ZrVCr4 (space group F-43m) by r2SCAN -> density ρ 7.090 g/cm³, average nearest-neighbor distance ⟨dNN⟩ 2.573 Å, unit cell dimension a 6.897 Å, mean separation ⟨d⟩ between zirconium and its 16 closest neighbors 2.892 Å, mean separation ⟨d⟩ between vanadium and its 16 closest neighbors 2.890 Å
YGe2TaO8 (space group I-4m2) by r2SCAN -> density ρ 6.336 g/cm³, average nearest-neighbor distance ⟨dNN⟩ 1.815 Å, unit cell dimension a 6.770 Å, c 6.211 Å, average of the 8 shortest interatomic distances from the Y site 2.307 Å
ordered Hf0.5Zr0.5N (space group Pmma, orthorhombic) by r2SCAN -> density ρ 10.44 g/cm³, average nearest-neighbor distance ⟨dNN⟩ 2.280 Å, unit cell dimension a 5.458 Å, b 3.164 Å, c 5.482 Å, average of the 6 shortest interatomic distances from the Zr site 2.280 Å
YAgGa2Al intermetallic (space group I-4m2, tetragonal) by PBEsol -> density ρ 6.516 g/cm³, average nearest-neighbor distance ⟨dNN⟩ 2.611 Å, unit cell dimension a 4.097 Å, c 11.03 Å, average of the 16 shortest interatomic distances from the Y site 3.284 Å